Q: What does DD-r2SCAN give for the Pt interstitial in 4H-silicon carbide (overall spin moment 1 μB when the defect charge is -1, 0 μB when it is -2)?
A: The configuration-coordinate difference ΔQ between the q = -1 and q = -2 equilibrium geometries is 1.43 amu^½ Å and the max. atomic displacement, -1/-2 is 0.11 Å.

Q: What does HSE06 give for substitutional N on the O site in monoclinic hafnia (on O bonded to 3 Hf at 2.08 Å on average, magnetization 1 μB per cell at charge +2 and 0 μB per cell at charge +1, not the lowest-energy form at charge +1) (remark: it has rearranged away from the named sites; one charge is never the lowest (negative U))?
A: The configuration-coordinate difference ΔQ between the q = +2 and q = +1 equilibrium geometries is 4.83 amu^½ Å and the max. atomic displacement, +2/+1 is 0.45 Å.

Task: estimate the HISS result for interstitial Si in beta-Si3N4 (P63/m) (net spin 1 μB at charge -3 and 0 μB at charge -4, in a metastable form at charge -3) (remark: an unsure charge correction).
Answer: configuration-coordinate difference ΔQ between the q = -3 and q = -4 equilibrium geometries 1.93 amu^½ Å and max. atomic displacement, -3/-4 0.21 Å

Q: What does HSE06 give for a complex of a Te substitutional and the vacancy in c-silicon (overall spin moment 1 μB when the defect charge is +1, 2 μB when it is 0) (remark: the spin is unsure)?
A: The configuration-coordinate difference ΔQ between the q = +1 and q = 0 equilibrium geometries is 3.70 amu^½ Å and the max. atomic displacement, +1/0 is 0.29 Å.

Q: What does r2SCAN give for a complex of a Zn vacancy and the H interstitial in IGZO (P2/m, #10) (cation-ordered structure, total magnetic moment 1 μB for q = +2 and 0 μB for q = +1) (remark: one charge would lose its carrier to a band)?
A: The configuration-coordinate difference ΔQ between the q = +2 and q = +1 equilibrium geometries is 1.94 amu^½ Å and the max. atomic displacement, +2/+1 is 0.15 Å.

Task: estimate the DD-r2SCAN result for Li on Ga's site next to interstitial H in wurtzite GaN (P63mc) (net spin 1 μB at charge 0 and 0 μB at charge -1).
Answer: configuration-coordinate difference ΔQ between the q = 0 and q = -1 equilibrium geometries 1.86 amu^½ Å and max. atomic displacement, 0/-1 0.15 Å

Task: estimate the r2SCAN result for Os on Si's site in alpha-quartz SiO2 (P3221) (net spin 1 μB at charge +1 and 0 μB at charge 0) (remark: the spin is unsure).
Answer: configuration-coordinate difference ΔQ between the q = +1 and q = 0 equilibrium geometries 3.23 amu^½ Å and max. atomic displacement, +1/0 0.26 Å

Q: What does DD-r2SCAN give for an O vacancy in sinoite (disilicon dinitride oxide) (overall spin moment 0 μB when the defect charge is 0, 1 μB when it is -1)?
A: The configuration-coordinate difference ΔQ between the q = 0 and q = -1 equilibrium geometries is 1.59 amu^½ Å and the max. atomic displacement, 0/-1 is 0.19 Å.

Task: estimate the DD-r2SCAN result for the H interstitial in zincblende SiGe (F-43m, #216) (ordered alloy, total magnetic moment 1 μB for q = 0 and 0 μB for q = -1) (remark: one charge is never the lowest (negative U)).
Answer: configuration-coordinate difference ΔQ between the q = 0 and q = -1 equilibrium geometries 1.70 amu^½ Å and max. atomic displacement, 0/-1 0.15 Å

Q: What does DD-r2SCAN give for the Rh interstitial in alpha-aluminum oxide (net spin moment: 0 μB for charge +3, 1 μB for charge +2, metastable defect configuration for charge +3)?
A: The configuration-coordinate difference ΔQ between the q = +3 and q = +2 equilibrium geometries is 1.48 amu^½ Å and the max. atomic displacement, +3/+2 is 0.18 Å.

Task: estimate the DD-r2SCAN result for Re on Zr's site in monoclinic ZrO2 (P21/c) (net spin 2 μB at charge -1 and 1 μB at charge -2, in a metastable form at charge -2) (remark: one charge is never the lowest (negative U)).
Answer: configuration-coordinate difference ΔQ between the q = -1 and q = -2 equilibrium geometries 4.86 amu^½ Å and max. atomic displacement, -1/-2 0.33 Å